## vacancy-compensated Ho-doped Pca2₁ HfO$_{2}$, Ho on 12.5% of cation sites and vacancies on 3.12% of O sites, fully relaxed, single Hf$_{28}$Ho$_{4}$O$_{62}$ SQS
r2SCAN+rVV10 results
CN_eff(Ho): 6.8
mean bond length of holmium atoms: 2.286 Å
CN_eff(Hf): 6.5
mean bond length of hafnium atoms: 2.124 Å
CN_eff(O): 3.4
mean bond length of oxygen atoms: 2.137 Å